Simulation summary

Calculations on a Ga atom (bonded to 4 O; 3.29 Å from the defect) at an O vacancy holding one H (charge -1; as H on metal; the missing O was bonded to 1 In, 1 Ga and 1 Zn; nearest metals In at 1.6 Å, Ga at 1.7 Å, Zn at 2.5 Å, Zn at 2.7 Å and Ga at 3.7 Å) in non-crystalline InGaZnO4 with r2SCAN (remark: not checked against measurements; a learned potential made the glass; metals trap two of the electrons, and in HSE06 such forms are almost never as stable as charge +1; without the cell's charged background, about 0.2 eV higher per unit of positive charge; with the core hole its sign may differ) yield an initial-state Ga 1s binding-energy shift (relative to its element's mean in the defect-free film) of -0.16 eV and an initial-state Ga 1s binding-energy shift (relative to the same atom without the defect) of 0.10 eV.